1. MgSO<sub>4</sub> (space group Cmcm, orthorhombic), O vacancy (V<sub>O</sub>), 8g site at (0.23, 0.46, 0.25): r2SCAN with HSE06 band edges (remark: further charges may be stable) no. of unpaired electrons for defect charge +2 0.00, no. of unpaired electrons for defect charge +1 1, no. of unpaired electrons for defect charge 0 0.00
2. BeZn<sub>3</sub>Te<sub>4</sub> (space group P-43m, cubic), Cr substituting for Zn (Cr<sub>Zn</sub>): r2SCAN+rVV10 with HSE06 band edges no. of unpaired electrons for defect charge +1 3, no. of unpaired electrons for defect charge 0 4, no. of unpaired electrons for defect charge -1 5
3. ScCuSrSe<sub>2</sub>S (space group Cmcm, orthorhombic), Sr vacancy (V<sub>Sr</sub>): r2SCAN with HSE06 band edges (remark: further charges may be stable) no. of unpaired electrons for defect charge -1 1, no. of unpaired electrons for defect charge -2 0.00
4. MoW<sub>2</sub>Se<sub>6</sub> (space group P-6m2, hexagonal), Se vacancy (V<sub>Se</sub>), 2h position, fractional coordinates 1/3, 2/3, 0.41: r2SCAN+rVV10 with HSE06 band edges (remark: further charges may be stable) no. of unpaired electrons for defect charge 0 0.00, no. of unpaired electrons for defect charge -1 1